Calculated properties

Compound & Method & Relative energy vs. the Ia$\bar{3}$ polymorph [meV per atom] \\
\hline
Gd2S3-type Y$_{2}$O$_{3}$ & DFT (r2SCAN) & 101.9 \\